DFT results

HSE06 gives Fe at the Y position (Fe_Y) in cubic O3Y2 (space group Ia-3, no. 206) (charge +1, spin 2, on the Y site with 6 O at a mean 2.28 Å, about Ci symmetry, nucleus: Y with 6 O at 2.22 to 2.39 Å, 3.43 Å from the atom with the most spin, mean of 2 alike) (remark: hardly checked against measurements for such a metal; the isotropic part lacks core polarization) an isotropic hyperfine constant a of yttrium-89 of -1.69 MHz and an axial component b of the ⁸⁹Y hyperfine tensor (where A∥ = a + 2b) of -0.26 MHz.